GaAl4As2Sb3 (I-4m2)
functional: r²SCAN
remark: doubtful
electron band mass: 0.25 m_0

InLu5N6 (C2/m)
functional: GGA-PBEsol
electron band mass: 0.24 m_0

Mo4Te7Se (Cm), -3.6% biaxial strain in the (100) plane, other dimensions held
functional: r2SCAN+rVV10
remark: doubtful
electron band mass: 0.42 m_0

SrLa2Te2F4 (I4/mmm), +1% uniaxial strain along [001]
functional: GGA-PBEsol
electron band mass: 0.43 m_0

C4H4TlI3N2 (P-1), at a pressure of 4 GPa
functional: r2SCAN+D3(BJ)
remark: doubtful
electron band mass: 0.86 m_0

SiNH6F (R3m)
functional: r²SCAN
electron band mass: 0.61 m_0

K4Ag3AuZr2S8 (C2), ε_[001] = +0.8%, uniaxial
functional: HSE
electron band mass: 0.39 m_0

Ba2CdS3 (P-3m1)
functional: GGA-PBEsol
electron band mass: 0.27 m_0

LiAuH2S2 (Pm), at 6 GPa
functional: GGA-PBEsol
remark: doubtful
electron band mass: 0.23 m_0

C8H6Se2 (P21/c)
functional: r2SCAN+D4
electron band mass: 2.33 m_0

ZnAg2Mn2O6 (R-3)
functional: GGA-PBEsol
electron band mass: 1.85 m_0

perovskite rubidium calcium hydride, +2.4% equibiaxial strain in (001), other strain components zero
functional: r²SCAN
remark: doubtful
electron band mass: 0.52 m_0

chlorine (Cl) (Cmce), ε_[100] = +0.75%, uniaxial
functional: HSE06+D3
electron band mass: 4.04 m_0

C6H12N2S4 (P-1), at a pressure of 4 GPa
functional: HSE06+D3(BJ)
electron band mass: 0.46 m_0

OsTlBr6 (R-3m), -1.5% uniaxial strain along [11-20]
functional: GGA-PBEsol
remark: doubtful: the result may have an error that comes from the set-up or the analysis
electron band mass: 0.98 m_0

aluminum nitride (AlN) (Fm-3m), ε_[001] = +0.75%, uniaxial
functional: GGA-PBEsol
electron band mass: 0.39 m_0